r2SCAN+D4 predicts that GaTeI in P21/c has a density ρ of 5.03 g cm⁻³ and an energy relative to the most stable decomposition products of -34 meV per atom. Experiment gives GaTeI (phase not stated) a density of 4.75 g/cm³.
r2SCAN gives Co2Ni3Be4Si2 in Immm a density ρ of 5.97 g cm⁻³, an energy relative to the most stable decomposition products of 64 meV per atom, an E_coh of 4.76 eV per atom and an electronic DOS g(E_F) of 0.36 per eV per atom.
r2SCAN predicts that HfFeSi2 in Pbam, orthorhombic has a density ρ of 8.62 g cm⁻³, an energy relative to the most stable decomposition products of 8 meV per atom, an E_coh of 5.66 eV per atom and an electronic DOS g(E_F) of 0.37 per eV per atom.
r2SCAN predicts that Ti7In2B12 in P-6m2 has a density ρ of 5.36 g cm⁻³, an energy relative to the most stable decomposition products of 27 meV per atom, an E_coh of 6.30 eV per atom and an electronic DOS g(E_F) of 0.26 per eV per atom.
r2SCAN gives HfNb4Si2Sb in I4/mcm, tetragonal a density ρ of 8.64 g cm⁻³, an energy relative to the most stable decomposition products of 23 meV per atom, an E_coh of 6.14 eV per atom and an electronic DOS g(E_F) of 0.44 per eV per atom.
r2SCAN predicts that BaO3 in Aea2, orthorhombic has a density ρ of 4.59 g cm⁻³, an energy relative to the most stable decomposition products of 103 meV per atom and an E_coh of 4.11 eV per atom.
r2SCAN gives KAgAl3 in I4mm, tetragonal a density ρ of 3.38 g cm⁻³, an E_coh of 2.85 eV per atom and an electronic DOS g(E_F) of 0.422 per eV per atom.
r2SCAN gives spinel MgCr2O4 a density ρ of 4.42 g cm⁻³, an energy relative to the most stable decomposition products of -48 meV per atom and an E_coh of 5.50 eV per atom. Experiment gives MgCr2O4 (Fd-3m) a density of 4.43 g/cm³ (spinel, given as specific gravity).
r2SCAN+rVV10 gives Mg4HfTe6 in P-31m, trigonal a density ρ of 5.73 g cm⁻³, an energy relative to the most stable decomposition products of 75 meV per atom and an E_coh of 3.57 eV per atom.
r2SCAN predicts that CaY8Bi7Te24 in R3m, rhombohedral has a density ρ of 6.02 g cm⁻³, an energy relative to the most stable decomposition products of 67 meV per atom, an E_coh of 3.63 eV per atom and an electronic DOS g(E_F) of 0.30 per eV per atom.
r2SCAN predicts that Cu3GaAl10O18 in C2/m, monoclinic has a density ρ of 4.34 g cm⁻³, an energy relative to the most stable decomposition products of 52 meV per atom and an E_coh of 5.95 eV per atom.
r2SCAN gives calciborite (CaB2O4) in Pccn, orthorhombic a density ρ of 2.89 g cm⁻³, an energy relative to the most stable decomposition products of -11 meV per atom and an E_coh of 6.59 eV per atom. Experimentally, it has a density of 2.88 g/cm³ (calciborite, measured specific gravity).
r2SCAN predicts that Hf6CN2 in P-31m, trigonal has a density ρ of 12.98 g cm⁻³, an energy relative to the most stable decomposition products of 19 meV per atom, an E_coh of 7.31 eV per atom and an electronic DOS g(E_F) of 0.81 per eV per atom.
r2SCAN gives MgAl2O4 in P4122 a density ρ of 3.64 g cm⁻³, an energy relative to the most stable decomposition products of 20 meV per atom and an E_coh of 6.13 eV per atom. When MgAl2O4 (Fd-3m) is measured, the cohesive energy is 6.101 eV per atom. When MgAl2O4 (spinel, Fd-3m) is measured, the density is 3.6 g/cm³ (296 K).
r2SCAN gives ScFeB2 in Pnma, orthorhombic a density ρ of 4.99 g cm⁻³, an energy relative to the most stable decomposition products of 89 meV per atom, an E_coh of 5.86 eV per atom and an electronic DOS g(E_F) of 0.18 per eV per atom.
r2SCAN+rVV10 predicts that Nd3Cu3Sb4 in R3m, rhombohedral has a density ρ of 7.18 g cm⁻³, an energy relative to the most stable decomposition products of 124 meV per atom and an electronic DOS g(E_F) of 0.12 per eV per atom.